compound & symmetry & case & method & remark & result \\
\hline
trigonal Pd$_6$SiGe$_2$ & P3, #143 & +2.4% biaxial strain parallel to (0001), zero out-of-plane strain & DFT-PBE & doubtful & energy relative to the unstrained cell -1.286 meV/atom \\
orthorhombic Mg$_3$HgO$_4$ & Cmmm, #65 & -2.25% equibiaxial strain in (100) & DFT-PBE & - & energy relative to the unstrained cell 9.223 meV/atom; mean in-plane stress, positive in tension -5.814 GPa \\